First-principles data

formula	symmetry	system	functional	result
tetragonal CoRuAl	I4mm, no. 107	-	BEEF-vdW	net magnetic moment 0.73 μB/atom
rhombohedral Lu8O8H7F	R3m, no. 160	at 15 GPa	r²SCAN+SOC	mean electron effective mass 0.85 m_e